crystal & space group & system & method & remark & result \\
\hline
Rb$_{2}$MoOBr$_{5}$ & I4mm, No. 107 & - & r2SCAN+rVV10 & - & largest spin moment on one atom 0.477 μB \\
Hg$_{3}$Zn$_{12}$S$_{3}$As$_{2}$Se$_{10}$ & Cm, No. 8 & intermediate pair configuration & PBEsol+D3(BJ) & doubtful: it includes the strain energy of another functional's geometry & interaction energy of the pair (negative for attraction) 0.130 eV \\
ThCrS$_{3}$(100) & Pnma, No. 62 & film 3.5 angstroms in thickness & r²SCAN & not the ground state & magnetic moment 0.80 μB/atom \\
NaLaHf$_{2}$O$_{6}$ & Imm2, No. 44 & - & HSE & - & calculated widest gap near the Fermi level 5.746 eV; calculated gap between filled and empty levels 5.746 eV \\
NbSe$_{2}$ & P6$_{3}$/mmc, No. 194 & substitutional scandium on the niobium site (Sc$_{Nb}$) (site 2 of 2), 1/12 substitution & rev-vdW-DF2 & doubtful: it includes the strain energy of another functional's geometry & substitution energy -0.71 eV \\
Bi2Se2Te & R3m & sheet, 1 layer & HSE06+D3 & - & mean distance to the nearest neighbour 2.960 Å; height between the outermost atoms 7.081 Å; lattice constant a 4.200 Å \\
Ti$_{2}$TaW$_{2}$Mo$_{4}$(100) & C2/m, No. 12 & film 6.4 angstroms in thickness & GGA-PBEsol & - & work function 4.33 eV \\
Ni$_{4}$Si(110) & I4/m, No. 87 & film 11.5 angstroms in thickness & r²SCAN & - & calculated band gap 0.00 eV \\
Sr$_{2}$Zn$_{3}$Ga$_{4}$Ge & P$\bar{4}$m2, No. 115 & neutral germanium-on-zinc antisite defect (Ge$_{Zn}$) (4-fold site), supercell size: 30 atoms & r²SCAN & - & density of states within about 0.4 eV of the Fermi level 0.279 states/eV per atom \\
Ca2Ag & Pnma & - & r2SCAN+SOC & doubtful: it includes the strain energy of another functional's geometry & formation energy -0.21 eV/atom \\
CoSiGe & P4/nmm, No. 129 & - & GGA-PBEsol & - & volume 13.5 Å³/atom \\
La3Ni7Cu2 & C2/m & (100) surface, 12.3 Å film & GGA-PBEsol & - & surface energy 1.52 J/m2 \\
VCoNi & Imm2, No. 44 & - & SG4 & - & density of states within about 0.4 eV of the Fermi level 1.369 states/eV per atom \\
β-MgMoO$_{4}$ & C2/m, No. 12 & substitutional palladium on the molybdenum site (Pd$_{Mo}$) (site 2 of 2), 1/4 substitution & BLYP & doubtful: it includes the strain energy of another functional's geometry & substitution energy 11.36 eV \\
La$_{3}$RhAl$_{3}$Ge$_{2}$ & P$\bar{6}$2m, No. 189 & - & PET-OMat-S (machine-learned potential) & - & formation energy -0.79 eV/atom \\
Ti3Fe8Pt & P3m1 & neutral Ti-on-Fe antisite (site 3 of 4), 36-atom cell & GGA-PBEsol & - & density of states within about 0.4 eV of the Fermi level 1.181 states/eV per atom; spin polarisation near the Fermi level -9.83 %; net spin moment of the cell 22.51 μB; largest spin moment on one atom 1.471 μB \\
SrAgVTe3 & P21/m & (001) surface, 9.4 Å film & r²SCAN & - & magnetic moment 0.33 μB/atom \\
MgNiP & P63/mmc & As substituting for P, 1 in 8 & TPSS & - & density of states within about 0.4 eV of the Fermi level 0.479 states/eV per atom \\
Hf2Ni3Cu4 & C2/m & (001) surface, 18.1 Å film & r²SCAN & - & surface energy 1.82 J/m2 \\
RhZn$_{2}$Ga & P6$_{3}$/mmc, No. 194 & neutral rhodium-on-gallium antisite defect (Rh$_{Ga}$), supercell size: 32 atoms & r²SCAN & - & density of states within about 0.4 eV of the Fermi level 0.355 states/eV per atom \\
CuZn$_{2}$P$_{2}$O$_{8}$(001) & P$\bar{1}$, No. 2 & film 6.1 angstroms in thickness & HSE & - & largest spin moment on one atom 0.764 μB \\
YNiGa & Pnma & neutral Ga vacancy, 24-atom cell & r²SCAN & - & density of states within about 0.4 eV of the Fermi level 0.669 states/eV per atom \\
Ba5Cr5O14 & P-3m1 & As substituting for O (2-fold site), 1 in 14 & r²SCAN & not the ground state & substitution energy 4.71 eV \\
AuCl & I41/amd & - & vdW-DF3-opt2 & - & calculated widest gap near the Fermi level 2.090 eV; calculated gap between filled and empty levels 2.090 eV \\
Ba2ZnNAs & P21/m & - & PET-OMAD-S (machine-learned potential) & - & volume 25.4 Å³/atom \\
SnGe$_{9}$Si$_{6}$ & R3m, No. 160 & neutral germanium vacancy (V$_{Ge}$) (site 8 of 9), 48-atom supercell, referenced to the pure elements & vdW-DF-cx & doubtful: it includes the strain energy of another functional's geometry & formation energy 1.85 eV \\
La$_{3}$Ga$_{3}$Ge & Imm2, No. 44 & - & GGA-PBEsol & - & density of states within about 0.2 eV of the Fermi level 0.752 states/eV per atom; shear modulus (Hill average) 33.64 GPa; Young's modulus (Hill average) 85.40 GPa; Poisson's ratio (Hill average) 0.270; longitudinal speed of sound in a polycrystal 4.009 km/s; transverse speed of sound in a polycrystal 2.252 km/s \\
Ge & P$\bar{3}$m1, No. 164 & substitutional molybdenum (Mo$_{Ge}$), 1/36 substitution & HSE & doubtful: it includes the strain energy of another functional's geometry & substitution energy 2.77 eV \\
MgRuNiAl & F-43m & - & GGA-PBEsol & - & volume 13.1 Å³/atom \\
MgNi2In4 & R-3m & (10-11) surface, 3.7 Å film & r²SCAN & doubtful & density of states within about 0.2 eV of the Fermi level 0.534 states/eV per atom \\
ordered Sb$_2$S$_{0.5}$Se$_{0.5}$Te$_2$ & Cm & 2D slab, 2L & r2SCAN+D3(BJ) & - & electron effective mass 0.13 m_e \\
SrSn$_{2}$As$_{2}$(11$\bar{2}$0) & R$\bar{3}$m, No. 166 & film 8.4 angstroms in thickness & DFT-LDA & - & electron affinity 3.88 eV \\